Simulation summary

crystal, symmetry, functional, result
Sn₆Co₇Y₄, Im3̄m, r2SCAN, Y-site Vzz 8.55 ×10²¹ V/m²; ηQ(Y) 0.11; Sn-site Vzz 10.7 ×10²¹ V/m²; ηQ(Sn) 0.06
Re₂TlCsO₈, P3̄m1, r2SCAN+rVV10, Re-site Vzz 2.30 ×10²¹ V/m²; ηQ(Re) 0.00; modulus of the rhenium nuclear quadrupole coupling e²Qq/h 108 MHz; highest ν_NQR(Re) 32.4 MHz
CoSrSbO₅, C2/c, r2SCAN+U, Sr-site Vzz 12.3 ×10²¹ V/m²; ηQ(Sr) 0.01; modulus of the strontium nuclear quadrupole coupling e²Qq/h 90.7 MHz; highest ν_NQR(Sr) 15.1 MHz; Co-site Vzz -15.0 ×10²¹ V/m²; ηQ(Co) 0.43
Bi₂PdSc₆, P6̄2m, r2SCAN, Pd-site Vzz 11.7 ×10²¹ V/m²; ηQ(Pd) 0.00; modulus of the palladium nuclear quadrupole coupling e²Qq/h 187 MHz; highest ν_NQR(Pd) 56.1 MHz; Bi-site Vzz -2.01 ×10²¹ V/m²; ηQ(Bi) 0.00
HfCu3, Pmmn, r2SCAN, Hf-site Vzz 11.6 ×10²¹ V/m²; ηQ(Hf) 0.73; modulus of the hafnium nuclear quadrupole coupling e²Qq/h 949 MHz; highest ν_NQR(Hf) 192 MHz
Y2Rh5Al2Sn, P4/mbm, r2SCAN, Sn-site Vzz 7.35 ×10²¹ V/m²; ηQ(Sn) 0.00
YSc3Fe, Pm-3m, r2SCAN, Y-site Vzz 0.00 ×10²¹ V/m²; Sc-site Vzz -4.68 ×10²¹ V/m²; ηQ(Sc) 0.00; modulus of the scandium nuclear quadrupole coupling e²Qq/h 24.9 MHz; highest ν_NQR(Sc) 5.33 MHz; Fe-site Vzz 0.00 ×10²¹ V/m²
SnLa₃O₆, Cmc2₁, r2SCAN, Sn-site Vzz -7.78 ×10²¹ V/m²; ηQ(Sn) 0.95
KCaP3O9, P-6c2, r2SCAN, K-site Vzz 1.56 ×10²¹ V/m²; ηQ(K) 0.00; modulus of the potassium nuclear quadrupole coupling e²Qq/h 2.27 MHz; highest ν_NQR(K) 1.14 MHz; Ca-site Vzz -0.38 ×10²¹ V/m²; ηQ(Ca) 0.00
CoFe₃Mo₂, P6₃/mmc, r2SCAN, Mo-site Vzz -2.21 ×10²¹ V/m²; ηQ(Mo) 0.00; modulus of the molybdenum nuclear quadrupole coupling e²Qq/h 1.18 MHz; highest ν_NQR(Mo) 0.353 MHz; Fe-site Vzz -3.19 ×10²¹ V/m²; ηQ(Fe) 0.26
In₃CuNa₄O₈, C2/m, r2SCAN, Cu-site Vzz -19.6 ×10²¹ V/m²; ηQ(Cu) 0.04; modulus of the copper nuclear quadrupole coupling e²Qq/h 104 MHz; highest ν_NQR(Cu) 52.0 MHz
La₈P₃Te₄Se, R3̄m, r2SCAN+rVV10, P-site Vzz -0.33 ×10²¹ V/m²; ηQ(P) 0.86; Se-site Vzz 0.40 ×10²¹ V/m²; ηQ(Se) 0.00